compound	symmetry	case	functional	remark	result
monoclinic MgZn5Se6	No. 8	-	GGA-PBEsol	-	hole effective mass (harmonic mean over directions) 0.288 m₀; arithmetic mean of the Voigt and Reuss shear moduli 24.83 GPa; VRH Young's modulus 65.62 GPa; highest zone-center phonon frequency of the computed cell 307.4 cm^-1; mixing energy relative to MgSe and ZnSe in the R3m structure 8.912 meV/atom; polycrystalline Poisson's ratio ν (Hill average) 0.322
tetragonal MgAlGaSnAs4	No. 82	at 1 GPa	N12	without LO-TO splitting	maximum zone-center phonon frequency (no LO-TO splitting) 343 cm^-1
PbHg2MgTe4	I-4	-	r²SCAN	-	hole effective mass (harmonic mean over directions) 0.796 m₀
tetragonal CaRu2As2	No. 139	-	r²SCAN	-	bulk resistivity at room temperature 22 μΩ cm
orthorhombic Li2BaGeSe2S2	No. 42	-	GGA-PBEsol	-	lowest optical phonon frequency at Γ (imaginary shown as negative) 69.01 cm^-1; ε_∞ (isotropic average) 5.590; long-wavelength refractive index n_∞ averaged over polarisation directions 2.364
cubic Zr2RuRh	No. 225	-	SG4	-	incompressibility 189 GPa
cubic SrCaAgBi	No. 216	-	MACE-MPA-0 (machine-learned potential)	-	polycrystalline longitudinal sound velocity 2.817 km/s; shear sound speed (polycrystalline) 1.478 km/s; Debye temperature derived from elastic moduli 157.1 K
orthorhombic BaCa5HfO8	No. 71	-	MACE-MPA-0 (machine-learned potential)	-	arithmetic mean of the Voigt and Reuss shear moduli 57.28 GPa; VRH Young's modulus 142.6 GPa; highest zone-center phonon frequency of the computed cell 582.1 cm^-1; mixing energy relative to Ba6HfO8 and Ca6HfO8 in the Fm-3m structure 64.16 meV/atom; polycrystalline Poisson's ratio ν (Hill average) 0.245; polycrystalline longitudinal sound velocity 6.155 km/s
monoclinic Y2H2TeSe3	No. 6	-	r2SCAN+D3(BJ)	-	CBM effective mass 0.76 m₀
Ti2NiAg	P4/mmm	on the lattice of Sc2NiAg	rSCAN	-	total magnetic moment per atom 0.7 Bohr magnetons per atom
hexagonal AuAg5	No. 189	-	AM05	-	density of states N(E) averaged over approximately E_F ± 0.2 eV 0.290 states/eV per atom
cubic Au7Ga	No. 225	-	PET-OMat-S (machine-learned potential)	-	volume 18 Å^3/atom
cubic Ca4H7F	No. 215	-	MS2	-	hole effective mass (harmonic mean over directions) 0.439 m₀; mixing energy relative to CaF2 and CaH2 in the Fm-3m structure -1.313 meV/atom
B11 TiAu	No. 129	-	MS-PBEl	-	E_f -0.5 eV/atom
orthorhombic Y4Ag3AuTe2	No. 44	-	r²SCAN	-	incompressibility 64 GPa
tetragonal Si4C3Ge	No. 121	-0.5% axial strain in the [110] direction	PET-OMat-S (machine-learned potential)	-	E_strain 0.316 meV/atom; σ_uniaxial (tensile > 0) -1.540 GPa
tetragonal Nb6VZn	No. 139	-	r²SCAN	-	volume 17 Å^3/atom
cubic MgRh2In	No. 225	-	DFT-LDA	-	lowest optical phonon frequency at Γ (imaginary shown as negative) 171.8 cm^-1
rhombohedral Ti2SnN	No. 160	-	GGA-PBEsol	-	orientationally averaged ρλ figure of merit 11.82 10⁻¹⁶ Ω m²; basal-plane ρλ 9.080 10⁻¹⁶ Ω m²; polycrystalline Poisson's ratio ν (Hill average) 0.274; polycrystalline longitudinal sound velocity 6.355 km/s; shear sound speed (polycrystalline) 3.544 km/s; Debye temperature derived from elastic moduli 487.6 K
CrF6	R-3	at 1 GPa	DFT-LDA	-	lowest optical phonon frequency at Γ (imaginary shown as negative) 113.3 cm^-1
rhombohedral K3TaSeTe3	No. 160	-	PET-OMat-S (machine-learned potential)	-	E_f -0.9 eV/atom
monoclinic ScSbO3	No. 12	-	HSE	-	calculated bandgap 3.3 eV
Ba3Rh6Zn2Cd	C2/m	-	PET-OMat-S (machine-learned potential)	-	shear sound speed (polycrystalline) 1.748 km/s; Debye temperature derived from elastic moduli 199.4 K
GaAl4As5	I-4m2	-	TPSS	doubtful: it includes the strain energy of another functional's geometry	E_f -0.5 eV/atom